La2Ir3PtSi4 in P-4m2
functional: DFT-r2SCAN
resistivity times mean free path along worst axis: 51.8 ×10⁻¹⁶ Ω m²